First-principles data

HSE06 predicts that the (001) surface of In3Ru in No. 136 (terminated by half a plane of In over RuIn, from the bulk band edges) has a conduction band minimum below the vacuum level of 3.89 eV.

r2SCAN gives the (100) surface of GeO8Sr6 in No. 225 (terminated by Sr2GeO4 over O, from the bulk band edges) a conduction band minimum below the vacuum level of 2.02 eV.

r²SCAN+U predicts that the (110) surface of SrFe3(PO4)3 in Imma (ending in half a plane of Fe over O, from the bulk band edges) has a conduction band minimum below the vacuum level of 4.66 eV.

HSE06 gives the (100) surface of Hg3ZrS2Cl6 in P21/c (ending in Cl over Cl and Zr, from the bulk band edges) a conduction band minimum below the vacuum level of 4.97 eV.

HSE06 gives the (31-1) surface of LiN3 in C2/m (ending in N over LiN, from the bulk band edges) a conduction band minimum below the vacuum level of 1.61 eV.

HSE06 gives the (010) surface of In2Te3 (indium(III) telluride) in No. 44 (terminated by In over Te, from the bulk band edges) a conduction band minimum below the vacuum level of 4.52 eV.

HSE06 gives the (10-1) surface of AlCu2InS3Se in No. 1 (terminated by Cu over Se, from the bulk band edges) a conduction band minimum below the vacuum level of 3.84 eV.

HSE06 gives the (20-1) surface of Ca4Al2Si2O11 in C2 (ending in half a plane of Ca over O, from the bulk band edges) a conduction band minimum below the vacuum level of -0.21 eV.